Computed values

CdPb2SeTe2 in P3m1 / r2SCAN meta-GGA / computed maximum bandgap in the neighbourhood of the Fermi energy 0.536 eV / computed occupied-unoccupied gap 0.536 eV